| compound | symmetry | case | method | remark | result |
|---|---|---|---|---|---|
| CO2 (carbon dioxide) | No. 136 | under 1.5 GPa pressure | r2SCAN+D3(BJ) | - | lowest optical phonon at the zone centre (negative if imaginary) 124.3 cm⁻¹ |
| NiMnGe | No. 194 | - | RPA@PBEsol | doubtful: it includes the strain energy of another functional's geometry | formation energy -0.23 eV/atom |